Simulation summary

crystal & space group & system & theory & remark & result \\
\hline
NbTa2W3 & #35 & - & PET-OMAD-S (machine-learned potential) & - & lowest Γ-point phonon frequency excluding acoustic modes (imaginary reported as negative) 47.20 1/cm \\
τ-MnAl & P4/mmm & +1% uniaxial strain along [100] & HSE06 hybrid DFT & doubtful & lowest Γ-point phonon frequency excluding acoustic modes (imaginary reported as negative) 249.9 1/cm \\
SnGeSiO6 & #149 & biaxially strained by -4.5% in the (0001) plane & DFT (PBEsol) & - & lowest Γ-point phonon frequency excluding acoustic modes (imaginary reported as negative) 213.5 1/cm; direction-averaged optical dielectric constant 4.024; long-wavelength refractive index n∞ averaged over polarisation directions 2.006; ne − no 0.021 \\
Hf2ZnIn & #123 & - & DFT (PBEsol) & - & lowest Γ-point phonon frequency excluding acoustic modes (imaginary reported as negative) 80.25 1/cm; phonon-limited in-plane resistivity ρab at 300 K 21.34 μΩ cm; phonon-limited resistivity along the c axis at 300 K 85.05 μΩ cm; λe-ph 0.451; conduction-electron mean free path at 300 K 4.849 nm \\
LiBa2NS & #123 & - & DFT (PBEsol) & - & lowest Γ-point phonon frequency excluding acoustic modes (imaginary reported as negative) -43.64 1/cm; optical reflectivity at a wavelength of 589 nm 21.36 %; real part of the complex refractive index at 589 nm 2.653; absorption index k at 589 nm 0.388; real part of the complex refractive index at 193 nm 1.974; absorption index k at 193 nm 1.710 \\
Na6OSe2 & #164 & - & HSE06 hybrid DFT & - & lowest Γ-point phonon frequency excluding acoustic modes (imaginary reported as negative) -60.93 1/cm \\
TiSi4C5 & #82 & - & r2SCAN meta-GGA & - & lowest Γ-point phonon frequency excluding acoustic modes (imaginary reported as negative) 297.6 1/cm; direction-averaged optical dielectric constant 8.828; long-wavelength refractive index n∞ averaged over polarisation directions 2.971; ne − no 0.002 \\
Hg2Zn3S2Te3 & #160 & biaxially strained by +1% in the (10-10) plane, cell otherwise fixed & Stillinger-Weber (force field) & - & lowest Γ-point phonon frequency excluding acoustic modes (imaginary reported as negative) 29.58 1/cm \\